[r2SCAN+rVV10//rev-vdW-DF2] AlH(CH3)Cl(ads) → Al(CH3)Cl(ads) + H(ads) on Al3Sc(111) with mixed Al/Sc termination (remark: the same calculation in rev-vdW-DF2 missed its lab check; the top lies below the separated reactants or products): activation barrier relative to the adsorbed reactant = -0.01 eV, ETS − E(gas-phase reactant) = -1.88 eV
[LDA on r2SCAN+rVV10 geometries] w-Al0.67Sc0.33N(0001) capacitor (Pt(111) electrodes, shorted, V = 0), 8 cation planes thick, ordered alloy with zigzag chains of the rarer cation, fcc Pt strained to fit the film, abrupt single-domain model, with 1/3 N removed and 1/3 O added for each outermost cation at its top interface, polarized toward the top interface (remark: not checked against measurements; includes any change in the interface's reconstruction): energy change from the stoichiometric interface (relative to N2 and O2 at 0 K, uncorrected) = -3.60 eV per N replaced
[LDA] 5-layer stack of WS2 in AbA BcB CbC BcB AbA stacking, atomic planes listed from the bottom, A/B/C for anions and a/b/c for cations (remark: not checked against measurements): calculated E_gap = 0.94 eV
[r2SCAN on r2SCAN+rVV10 geometries] bare Al(111), surface Al atom (bonded to 6 Al, and to F of the adsorbate; 0.3 Å above the adsorbate-free surface's top heavy atom; one of 2 alike) beside reacted WF6 (split into F5W (on Al) and F (on Al)), coverage 0.91 per nm² (remark: other products may be lower): Al Bader charge (ground state) = 0.85 e, final-state Bader charge of Al, including the core-hole charge = -0.33 e
[r²SCAN] aluminum nitride [P6_3mc], ordered alloy with arsenic at a site fraction x = 1/8 on the nitrogen sublattice, WZ structure, P3m1 Al8N7As cell, charge state q = 0, tension ∥ [0001], other σij = 0: true axial stress σt under 1% tensile strain = 3.08 GPa, true axial stress σt under 2.5% tensile strain = 7.64 GPa, true axial stress σt under 5% tensile strain = 15.0 GPa, true axial stress σt under 7.5% tensile strain = 21.5 GPa, true axial stress σt under 8.8% tensile strain = 24.3 GPa, true axial stress σt under 10% tensile strain = 26.7 GPa
[r²SCAN] amorphous oxide of In and Zn in the atomic ratio 1:1, O atom (bonded to 4 Zn; 2.96 Å from the defect) at an O vacancy (charge 0; the missing O was bonded to 2 In and 1 Zn; nearest metals In at 1.7 Å, Zn at 1.7 Å, In at 1.8 Å, Zn at 3.4 Å and Zn at 3.5 Å) (remark: such values missed their lab check; a learned potential made the glass): C_Q (e²qQ/h) of ¹⁷O = -1.12 MHz, asymmetry parameter of the nuclear quadrupole interaction = 0.84
[rev-vdW-DF2//r2SCAN+rVV10] HfCl4 adsorbed on clean Si(100)-(2×2), primitive cell, buckled dimers, molecular adsorbate, areal density 0.85 nm⁻² (remark: the same calculation in r2SCAN+rVV10 missed its lab check; at best metastable, as a reacted form is lower in r2SCAN+rVV10): adsorption energy E_ads (negative = exothermic) = -1.37 eV
[r²SCAN] ZrO2:Ce (Pca2₁, Ce on 6.25% of cation sites), on a (111) polar-phase template at -2% epitaxial strain, in its own energetically favored orientation, one Zr30Ce2O64 quasirandom configuration (remark: not checked against measurements): energy above the polar Pca2_1 film = -0.4 meV per formula unit
[DD-PBE0] interstitial H in amorphous In-Ga-Zn oxide (In:Ga:Zn = 4:2:3), 168-atom sample no. 5 (remark: a learned potential made the glass; the activation energy is too high, to judge by measurements): Em (long-range, from the deepest site), q = +1 = 1.57 eV
[LAK on r2SCAN geometries] amorphous oxide of In and Ga in the atomic ratio 1:1, Ga atom (bonded to 5 O; 2.75 Å from the defect) at an O vacancy holding two H (charge +2; as one H on metal and a hydroxyl; the missing O was bonded to 1 In and 2 Ga; nearest metals Ga at 1.6 Å, In at 2.1 Å, Ga at 2.7 Å, Ga at 3.0 Å and In at 3.2 Å) (remark: such values missed their lab check; a learned potential made the glass): ⁷¹Ga quadrupole coupling constant (C_Q) = 20.9 MHz
[rev-vdW-DF2] Ru(0001) with adsorbed Ru(CH2CHCHCH2)(CO)3: longest C-O bond length in the adsorbate = 1.25 Å, ruthenium–oxygen bond length in the adsorbate = 2.21 Å
[rev-vdW-DF2//r2SCAN+rVV10] H:Si0.5Ge0.5(100)-2×1 (two H per dimer, one on each atom), reaction Si-H* + GaMe3 → Si-GaMe2* + CH4 (ligand exchange on a hydrogen-ended surface), periodic surface cell, 1.22 nm² (remark: not checked against measurements; one random arrangement of the alloy): activation barrier from the adsorbed state = 1.02 eV, relative energy of the transition state (zero = separated reactants) = 0.59 eV, activation energy of the reverse reaction starting from the adsorbed products = 1.68 eV, Ea,overall incl. desorption (largest energy increase from any state to a later one) = 1.02 eV